{"formula": "β-Si3N4(0001) (OH: 6.0 nm⁻², NH: 6.0 nm⁻²)", "case": "band of the bend of NH bonded to two Si (mixed with the antisymmetric Si-N stretch of NH bonded to two Si; one mode per cell) at the reacting site after the step O-H* + SiMe3(NMe2) → O-SiMe3* + HNMe2, lateral cell size 1.5 nm²", "xc": "rev-vdW-DF2", "remark": "not checked against measurements; the product may have lower forms", "IIR per cell (E ⊥ surface) [km/mol]": 15}
{"formula": "TaN", "sg": "P-6m2", "case": "isolated 3.03 nm thick (0001) slab, 21 atomic layers, Ta-terminated on both sides, T = 300 K, transport along [11-20]", "xc": "PBEsol + non-self-consistent spin-orbit coupling on rescaled r2SCAN geometries", "remark": "not checked against measurements; functionals differ widely on its moments", "width-normalized ballistic conductance [G₀/nm]": 8.68, "ballistic electrical conductance divided by cross-section area [×10¹⁵ S/m²]": 0.223, "ballistic conductance per unit area normalised by its bulk value": 11.7, "conductivity ratio σ/σ_bulk assuming equal, constant relaxation times": 11.3}
{"formula": "In on Al's site near the interface of Al2O3 on As-terminated In0.5Ga0.5As(001)", "case": "0.4 Å deep in a-Al2O3 from interface 1 (top As-terminated (001) surface of In0.5Ga0.5As), 4-fold O-coordinated site", "xc": "TASK", "remark": "one site in one model; a metastable level in HSE06; includes a wider rearrangement of the stack; not converged with the cell's size; the same calculation in HSE06 missed its lab check", "thermodynamic charge transition level ε(0/-1) referenced to the In0.5Ga0.5As valence band maximum [eV]": 0.80, "thermodynamic charge transition level ε(-1/-2) referenced to the In0.5Ga0.5As valence band maximum [eV]": 0.00}
{"formula": "corundum (Al2O3)", "case": "Hf–vacancy defect pair (Hf(Al)–V(Al)), charge +2, spin 2, about C1 symmetry, nucleus: O with 3 Al at 1.89 to 1.96 Å, 3.22 Å from the atom with the most spin", "xc": "hybrid DFT (HSE06)", "remark": "the ground state is unsure", "local p-channel spin population (PAW-sphere projection) [electrons]": 0.657}
{"formula": "product complex (PC) of the gas-phase protolysis reaction Mo(N(CH3)2)4 + HI → Mo(N(CH3)2)3I + HN(CH3)2", "case": "singlet spin state", "xc": "ωB97X-D3(BJ)", "Mo-N internuclear distance for the bond broken in going from reactants to products [Å]": 2.49, "Mayer bond order of the Mo–N bond broken in the reaction": 0.24, "H-I internuclear distance for the bond broken in going from reactants to products [Å]": 2.65, "Mayer bond order of the H–I bond broken in the reaction": 0.05, "molybdenum–iodine distance for the bond that the reaction forms [Å]": 2.70, "molybdenum-iodine bond order from Mayer analysis for the bond that the reaction forms": 0.90}
{"formula": "a-InGaZnO (In:Ga:Zn = 5:1:6)", "case": "Zn atom (neighbours O at 1.92, 2.00 and 2.01 Å; H at 1.56 Å; nearest metal In at 2.89 Å; 1.56 Å from the defect) at interstitial H (charge -1; as H on metal; nearest metals Zn at 1.6 Å, In at 2.0 Å, Zn at 2.4 Å, Zn at 2.6 Å and Zn at 3.2 Å)", "xc": "DFT (r2SCAN)", "remark": "such values missed their lab check; a learned potential made the glass; usually not the lowest form at this charge; includes a lasting rearrangement of the glass", "zinc-67 quadrupolar coupling C_Q [MHz]": -23.2, "electric-field-gradient (EFG) asymmetry η": 0.50}
{"formula": "Al2Au", "sg": "Fm-3m", "case": "isolated 1.04 nm thick (111) slab, 9 atomic planes, both surfaces ending in Al 0.87 Å above the adjacent Au plane as cut", "xc": "DFT (r2SCAN)", "relaxed interlayer spacing d_1,2 (layers numbered from the top) [Å]": 0.661, "relaxed interlayer spacing d_2,3 (layers numbered from the top) [Å]": 0.799, "relaxed interlayer spacing d_3,4 (layers numbered from the top) [Å]": 1.794}
{"formula": "aqueous [B(C6H5O7)(OH)]⁻", "case": "tetrahedral, singlet, ligand bound by 1 alcohol O and 2 carboxyl O, protonated at carboxyl O; ligand, in any protonation state: citrate", "xc": "B3LYP-D4/C-PCM with no outer waters", "O–H bond length for the most positively charged H [Å]": 0.968, "ZPVE [kJ/mol]": 364.8, "coordination number of boron": 4}
{"formula": "Ge(111):H (1 H per top Ge)", "case": "etch step (*Ge)SiH2F + HCl(g) → *GeH + SiH2ClF(g) (HCl breaking the last Si-Ge back bond), periodic slab with a lateral area of 1.25 nm²", "xc": "HSE06-D3(BJ)//r2SCAN+rVV10 with a ωB97M-V cluster correction", "remark": "r2SCAN+rVV10 missed its lab check on barriers", "energy barrier from the adsorbed reactants to the transition state [eV]": 1.41, "transition-state energy relative to the separated reactants [eV]": 1.18, "reverse barrier from the adsorbed products [eV]": 2.07, "effective barrier (largest energy rise from an earlier to a later state along the pathway, including desorption) [eV]": 1.41}
{"formula": "reaction Rh(CH2CHCH2)(CO)2* → Rh(CH2CHCH2)(CO)* + CO* on Si-terminated MnP-type RhSi(011) (axes b < a < c) precovered with 3.8 N(CH3)2 per nm²", "case": "simulation cell of 1.58 nm² in the surface plane", "xc": "rev-vdW-DF2", "remark": "this method missed its lab check on clean surfaces' barriers; the clean surface's value is doubtful", "transition-state energy relative to that on the clean surface, both referenced to the gas phase [eV]": 1.02}
{"formula": "protonolysis reaction GeCl(OH)3(g) + H2O(g) → Ge(OH)4(g) + HCl(g)", "xc": "CCSD(T)//ωB97X-D3(BJ)", "enthalpy of reaction at 298 K [kJ/mol]": 20.5}
{"formula": "a-SiO2 with 4.1 surface OH sites per nm²", "case": "band of the Si-O stretch of OH bonded to Si (the lower in wavenumber of 2 such; one mode per cell) at the reacting site before the step O-H* + O-SiCl3* → (O)2SiCl2* + HCl (earlier: SiCl4 binds at O-H and loses Cl as HCl), lateral cell size 1.5 nm²", "xc": "DFT (PBEsol)", "remark": "not checked against measurements; one small patch, and a learned potential made the glass; rough, from few k-points", "per-cell infrared absorption intensity summed over x and y in the surface plane [km/mol]": 420}
{"formula": "a-InGaZnO (In:Ga:Zn = 2:3:1)", "case": "O atom (bonded to 2 In and 1 Ga; 3.32 Å from the defect) at an O vacancy holding two H (charge +2; as one H on metal and a hydroxyl; the missing O was bonded to 1 In and 2 Ga; nearest metals Ga at 1.9 Å, In at 2.1 Å, Ga at 2.5 Å, In at 3.1 Å and Ga at 3.5 Å)", "xc": "DFT (r2SCAN)", "remark": "not checked against measurements; a learned potential made the glass; without the cell's charged background, about 0.2 eV higher per unit of positive charge; with the core hole its sign may differ", "O 1s XPS binding energy shift (initial-state approximation) referenced to the mean of all O sites in the defect-free film [eV]": 0.16, "defect-induced initial-state shift in the O 1s binding energy of the same atom [eV]": 0.15}
{"formula": "indium zinc oxide (amorphous, 1 In per 2 Zn)", "case": "Zn atom (bonded to 4 O; 3.90 Å from the defect) at an O vacancy with two H 4.1 and 4.2 Å away (charge 0; as two H on metals; the missing O was bonded to 4 In; the metals nearest to the vacant site are In at 2.3 Å, In at 2.6 Å, In at 2.6 Å, In at 2.8 Å and Zn at 3.0 Å)", "xc": "LAK on r2SCAN geometries", "remark": "such values missed their lab check; a learned potential made the glass", "zinc-67 quadrupolar coupling C_Q [MHz]": 14.7}
{"formula": "In2O3 (amorphous)", "case": "O atom (bonded to 4 In; 2.83 Å from the defect) at an O vacancy holding two H (charge +2; as one H on metal and a hydroxyl; the missing O was bonded to 4 In; nearest metals In at 2.1 Å, In at 2.1 Å, In at 2.4 Å, In at 2.6 Å and In at 3.5 Å)", "xc": "LAK on r2SCAN geometries", "remark": "such values missed their lab check; a learned potential made the glass", "C_Q(¹⁷O) [MHz]": 1.30}
{"formula": "bare iridium (111) substrate", "case": "band of the umbrella of CH3 bonded to Ir (one mode per cell) at the reacting site after the step GaMe3 → GaMe2* + Me*, lateral cell size 1.0 nm²", "xc": "DFT (PBEsol)", "remark": "not checked against measurements; the product may have lower forms", "IIR per cell (E ⊥ surface) [km/mol]": 0.5}